Computed values

baddeleyite (ZrO2), complex formed by a Sr-for-Zr substitution and a Ta-for-Zr substitution (Sr_Zr–Ta_Zr), charge 0, spin 1/2, about C1 symmetry, nucleus: Zr with 7 O at 2.04 to 2.24 Å, 3.13 Å from the atom with the most spin; r2SCAN on HSE06 geometries (remark: this charge is never the stable one); ⁹¹Zr nuclear quadrupole coupling constant (NQCC): -23.8 MHz; ∫(ρ↑ − ρ↓) dV over the atom's Voronoi cell: -0.004 electrons